DFT results

Crystal; Symmetry; Case; Method; Remark; E_vac − E_VBM [eV]
PbBi₂Se₄(0001) surface; R-3m; -; r²SCAN+rVV10; -; 6.21
Hg₄BeSe₅(100) surface; I-4; -; r²SCAN+rVV10; -; 5.49
M'-type LuTaO₄(010) surface; -; -; r²SCAN+U; -; 7.98
AlTaO4; C2/m; (001) surface; r²SCAN; -; 7.16
Ga₂SbP(110) surface; I-42d; -; r²SCAN; -; 5.10
Mg₄HgS₅(11-20) surface; R3m; -; r²SCAN; -; 6.01
PbGa2O4; Ama2; (100) surface; r²SCAN; -; 6.53
SmAlGe₂O₇(101) surface; P2₁/c; -; r²SCAN; 4f levels left out; 6.57
MgB₄(210) surface; Pnma; -; r²SCAN+rVV10; -; 4.36
Na3LiWO5; P-1; (110) surface; r²SCAN; -; 5.20
TbCu3Te3; R-3; (0001) surface; r²SCAN; 4f levels left out; 4.93
Zn₃BeSe₄(102) surface; I-42m; -; r²SCAN+rVV10; -; 6.04
Nd3TaO7; C2221; (011) surface; r²SCAN; 4f levels left out; 6.01
Cd₂SnS₄(101) surface; I-42m; -; r²SCAN; -; 6.60
MgSb₂O₆(0001) surface; P-31m; -; r²SCAN+rVV10; -; 7.44
Cu₂MgO₄(001) surface; I4₁/amd; -; r²SCAN+U+rVV10; -; 6.06
Nd₈Cr₇IrO₂₄(02-3) surface; P-1; -; r²SCAN+U; 4f levels left out; 4.73
TbCrTeO6; P-31c; (10-12) surface; r²SCAN+U; 4f levels left out; 5.33
HgCdSbBr(001) surface; Pmma; -; r²SCAN+rVV10; -; 5.68
Tl2SeS; Fmmm; (001) surface; r²SCAN+rVV10; -; 4.52
TiSn₇O₁₆(010) surface; Immm; -; r²SCAN; -; 7.66
Li₂Sn₂S₃(110) surface; C2/m; -; r²SCAN+rVV10; -; 4.25
Zn₂V₄O₉(001) surface; C2/c; -; r²SCAN+U+rVV10; -; 4.83
CsTeF₅(210) surface; Pnma; -; r²SCAN+rVV10; -; 7.45
CuAlTe2; I-42d; (110) surface; r²SCAN; -; 5.16
TlLaTe₄(001) surface; P4/nbm; -; r²SCAN+rVV10; -; 3.93
Ca₃AlN₃(100) surface; P2₁/c; -; r²SCAN; -; 2.21
Mg2Ge3O8; P4332; (100) surface; r²SCAN; -; 6.78
Ag₂HgSiSe₄(010) surface; Pc; -; r²SCAN+rVV10; -; 5.68
TbPdAs(210) surface; Pnma; -; r²SCAN; 4f levels left out; 3.86
BaCuTe2; P21/c; (10-2) surface; r²SCAN; -; 4.60
NaSH(001) surface; P2₁/m; -; r²SCAN+rVV10; -; 5.12